orthorhombic lutetium scandium indium fluoride LuSc$_3$In$_2$F$_{14}$ (No. 44) was studied in HSE06 (remark: doubtful: it includes the strain energy of another functional's geometry), where its energy of mixing from Sc2InF7 and Lu2InF7 in the Cmmm structure equals 3.328 meV/atom.